Simulation summary

Crystal	Symmetry	System	experiment	Theory	Remark	Result
Pt5SSe4Te5	P3m1	-	-	r²SCAN+rVV10	-	density of states N(E) averaged over approximately EF ± 0.4 eV 0.350 states/eV per atom
LaPdAuIn	R3m, no. 160	-	-	PBEsol	-	density of states N(E) averaged over approximately EF ± 0.4 eV 0.559 states/eV per atom
Cu2MoSe4	I-42m, no. 121	free-standing 2D crystal, thickness of 4 layers	-	r2SCAN	-	E_vac − E_VBM 5.46 eV
Ca3GaN	Pm-3m, no. 221	neutral N vacancy defect, supercell size: 35 atoms, reference: pure elements	-	PBEsol	-	E_form 1.70 eV
alpha-quartz germanium dioxide	P3_121, no. 152	substitutional Na impurity at the Ge site, substitution level 1/9	-	r2SCAN	-	total magnetization of the cell 1 Bohr magnetons; maximum spin magnetic moment on a single atom 0.745 Bohr magnetons
SrPt3Al2	P6/mmm, no. 191	substitutional Si impurity at the Al site, 16.7% Si substitution	-	r2SCAN	-	lattice constant a 5.686 Å; unit-cell parameter c 3.879 Å; average distance from the dopant site to its 6 nearest neighbors 2.472 Å; ΔV/V (per-atom volumes) -0.758 %
α′-gallium(III) sulfide	Cc, no. 9	substitutional Se impurity at the Ga site (site 2 of 2), 8.33% Se substitution	undoped Ga2S3 (Cc): band gap 2.8 eV	HSE06	-	calculated max. energy gap near EF 1.419 eV; calculated energy gap between occupied and unoccupied states 0.908 eV; total magnetization of the cell 1 Bohr magnetons; maximum spin magnetic moment on a single atom 0.330 Bohr magnetons
UFe2CSi(100) slab	Cmcm, no. 63	3.7 Å thin film	-	PBEsol	-	electron work function 4.68 eV
InSb5Te9	P1	neutral Sb interstitial, 30-atom cell, from the pure elements	-	optPBE-vdW	doubtful: it includes the strain energy of another functional's geometry	E_form 2.10 eV
Mg4Pd5Bi	P4/mmm, no. 123	-	-	r2SCAN	-	ΔHf -0.61 eV per atom
YPtAg2	I4/mmm, no. 139	-	-	r2SCAN	-	lattice constant a 4.055 Å; unit-cell parameter c 9.167 Å
Fe2AlSi	P4/mmm	(110) surface, 3.9 Å film	-	r2SCAN	-	magnetization M 1.18 μ_B/atom
ordered Hg0.4Zn0.6Se0.8Te0.2(010) slab	Imm2, no. 44	6.3 Å thin film	-	MACE-MPA-0 (machine-learned potential)	-	specific surface energy 0.22 J m⁻²
Co2CuAl3	P4/mmm	(110) surface, 8.0 Å film	-	SOGGA	doubtful: it includes the strain energy of another functional's geometry	specific surface energy 2.20 J m⁻²
Mo5S6Se4	Cm	-	-	rVV10	-	bulk elastic modulus 53 GPa
TaCrN	P31m, no. 157	substitutional C impurity at the N site (site 2 of 2), substitution level 1/9	-	r2SCAN	-	lattice constant a 5.073 Å; unit-cell parameter c 4.638 Å; average distance from the dopant site to its 6 nearest neighbors 2.049 Å; ΔV/V (per-atom volumes) 0.307 %
vanadium digermanide (VGe2)	I4/mmm, no. 139	(100)-oriented surface, 4.9 Å thin film	-	PBEsol+DMFT	-	largest screened d-shell local moment in the paramagnetic phase 0.542 Bohr magnetons; instantaneous d-shell moment (maximum over sites) 1.981 Bohr magnetons; quasiparticle mass enhancement 1.415
strontium orthostannate (Sr2SnO4)	Cmce, no. 64	substitutional Ba impurity at the Sr site, substitution level 1/8	-	r2SCAN	-	lattice constant a 5.741 Å; cell parameter along the b axis 12.65 Å; unit-cell parameter c 5.808 Å; average distance from the dopant site to its 8 nearest neighbors 2.798 Å; ΔV/V (per-atom volumes) 1.345 %
YMnGe	Pnma, no. 62	substitutional Fe impurity at the Mn site, substitution level 1/8	-	HSE06	-	density of states N(E) averaged over approximately EF ± 0.4 eV 0.449 states/eV per atom; total magnetization of the cell 0.045 Bohr magnetons; maximum spin magnetic moment on a single atom 4.069 Bohr magnetons
Bi2Si3O9	P6_3/m, no. 176	substitutional Rh impurity at the Bi site, substitution level 1/4	-	r2SCAN	-	substitution energy 3.73 eV
PdNi2Zn3	-	slab model of the (110) surface, thickness ≈ 8 Å, Cu substituted for the outermost Ni	-	PBEsol	-	electron work function 4.72 eV
Cu2P	Fm-3m	(111) surface, 6.2 Å film	-	BLYP	doubtful: it includes the strain energy of another functional's geometry	specific surface energy 0.45 J m⁻²
InGaAl4Sb2As4	Cm	-	-	r2SCAN	-	mean atomic volume 25.9 Å³/atom
Ca3Au8Sn3	P-1, no. 2	neutral Au-on-Sn antisite (8-fold site), supercell size: 28 atoms, reference: pure elements	-	SevenNet-0 (machine-learned potential)	-	E_form 0.31 eV
ordered In0.5Al0.5Se	Pnma, no. 62	-	-	rev-vdW-DF2	-	ΔHf -0.64 eV per atom
zinc-blende indium nitride	-	substitutional Cl impurity at the N site, substitution level 1/16	-	PBEsol	doubtful	total magnetization of the cell 0.368 Bohr magnetons; maximum spin magnetic moment on a single atom 0.013 Bohr magnetons
Rh3Bi2S2	R-3m, no. 166	-	-	vdW-DF3-opt2	-	density of states N(E) averaged over approximately EF ± 0.4 eV 0.519 states/eV per atom
TiNi2Te3	P2_1/m, no. 11	substitutional Nb impurity at the Ti site, substitution level 1/4	-	r²SCAN+rVV10+SOC	doubtful: it includes the strain energy of another functional's geometry	substitution energy 0.59 eV
Ni2In3Bi	Fmm2, no. 42	-	-	optPBE-vdW	-	density of states N(E) averaged over approximately EF ± 0.4 eV 0.497 states/eV per atom
NbW2Si6	I4/mmm	(110) surface, 4.5 Å film	-	r2SCAN	-	mean NN distance 2.554 Å; extent of the slab's atomic coordinates along the surface normal 2.565 Å; closest atom–atom distance 2.514 Å
zinc metasilicate (ZnSiO3)	Ibam, no. 72	-	-	HSE06	-	lattice constant a 9.396 Å; cell parameter along the b axis 10.91 Å; unit-cell parameter c 5.470 Å
Mg2ScGe	P4/mmm, no. 123	neutral Mg-on-Ge antisite, supercell size: 32 atoms, reference: pure elements	-	r²SCAN+D3(BJ)-ATM	-	E_form 1.77 eV